PBE0 gives WHf7Sr16O32 (space group P2/m) a calculated band gap of 2.41 eV.
HSE06 predicts that Lu2Ca6O9 (space group P-3m1) has a calculated band gap of 5.20 eV.
r2SCAN gives the (001) surface of Cs3C14 (space group C2/m) a surface energy of 0.02 J/m².
r2SCAN predicts that AlFe3Ti3Sb3(110) surface (space group Imm2) (NSP calculation) has a surface energy of 1.57 J/m².
r2SCAN+rVV10 predicts that In3LaTe6 (space group P4/ncc) has a formation energy of -0.74 eV per atom.
r2SCAN+rVV10 gives Bi4RhNi (space group Cm) a magnetic moment of 0.00 μB per atom.
r2SCAN gives a neutral Zr vacancy in Zr6Co5Bi6 (space group Pmm2) (Zr-rich) a formation energy of 0.28 eV.
r2SCAN+rVV10 gives Ir2CsP2 (space group I4/mmm) a density of 8.73 g/cm³, an energy above competing phases of -116 meV/atom, a cohesive energy of 5.36 eV/atom and a states at Fermi level of 0.22 per eV per atom.
r2SCAN gives ferroelectric orthorhombic hafnium dioxide(210) surface (remark: with the H2O split) an adsorption energy of H2O on a metal or metalloid ion of -1.85 eV and an adsorption energy of H2O on a metal or metalloid ion less that of NH3 of -0.24 eV.
QSGW gives barium silicofluoride (space group R-3m) a calculated band gap of 14.85 eV.
r2SCAN predicts that Cu2Zr2GeSi (space group Cmcm) has a magnetic moment of 0.00 μB per atom.
PBEsol gives CrBa3O5 (space group P4/mmm) a bulk modulus of 107 GPa.
r2SCAN gives the hydrogen interstitial in VTa2B4 (space group Immm) (remark: in a cell of 28 atoms) a binding energy of one added H atom of -1.06 eV and a volume that one added H atom takes up of 2.3 Å³.
r2SCAN+U gives MnTa(PO4)3 (space group R-3) a density of 3.93 g/cm³ and an energy above competing phases of -3 meV/atom.
r2SCAN+rVV10 gives ZnBeSe2 (space group I-42d) a shear modulus of 41 GPa and a Young's modulus of 105 GPa.
r2SCAN predicts that Al2Os2FeHf (space group P-3m1) has a magnetic moment of 0.00 μB per atom.
r2SCAN+rVV10 gives InPt2P (space group P-4m2) a volume of 21.4 Å³ per atom.
optB86b-vdW predicts that La2Cs2AsS2 (space group R-3m) has a formation energy of -1.59 eV per atom.
r2SCAN gives Ti3HfC3N (space group Pm) a formation energy of -1.24 eV per atom.
HSE06 gives Mg7Mn2O10 (space group C2) a calculated least direct gap of 2.19 eV, a density of 3.97 g/cm³ and an energy above competing phases of 60 meV/atom.
r2SCAN predicts that the (001) surface of TaRhPt (space group Pnma) has a work function of 4.72 eV.
derived from HSE06, and from the study of self-trapping (r2SCAN+rVV10, with the carrier's self-interaction removed) gives MgTcO4F (space group C2/c) a calculated band gap less the depth of the self-trapped hole's level of 2.87 eV.
r2SCAN gives Ga5Ru4Ti (space group Cmmm) a calculated band gap of 0.00 eV.
r2SCAN predicts that Ir2NiCoMg2 (space group Ama2) has a formation energy of -0.26 eV per atom.
PBEsol gives GaCu2Ba (space group R-3m) a magnetic moment of 0.00 μB per atom.
HSE06 predicts that CrAlBeO4 (space group P4_122) has a calculated band gap of 5.68 eV.
HSE06 predicts that NbNaSeS (space group P-6m2) has a calculated least direct gap of 0.95 eV, a calculated band gap with spin-orbit coupling of 0.86 eV, a density of 5.00 g/cm³ and an energy above competing phases of 21 meV/atom.
r2SCAN predicts that Ti8Al3N7 (space group R-3m) has a magnetic moment of 0.00 μB per atom.
r2SCAN predicts that Ag3Ge5As4P2(110) surface (space group I-42m) has a surface energy of 0.90 J/m².
PBEsol gives In2Mo2TiC2 (space group P6_3/mmc) a formation energy of -0.36 eV per atom.
r2SCAN predicts that NbYPb2O6 (space group C2/c) has a static permittivity that screens a point charge of 91.8.
r2SCAN+rVV10 gives Co3TiTa2Te6 (space group P31m) a volume of 23.7 Å³ per atom.